Simulation summary

Task: estimate the r²SCAN+rVV10 result for As₃₉Se₂₈Te₃₃ glass (remark: a learned potential made the glass; this method failed its lab check; its conductivities tend to be low).
Answer: Allen-Feldman thermal conductivity at 300 K 0.137 W m⁻¹ K⁻¹ and thermal diffusivity D at T = 300 K 0.107 mm²/s

Q: What does r²SCAN+rVV10 give for Si₀.₅₃B₀.₃₆Zr₀.₁₁O₁.₈₂ glass (remark: a learned potential made the glass; the cells have voids; this method failed its lab check; its conductivities tend to be low)?
A: The Allen-Feldman thermal conductivity at 300 K is 0.717 W m⁻¹ K⁻¹ and the thermal diffusivity D at T = 300 K is 0.411 mm²/s.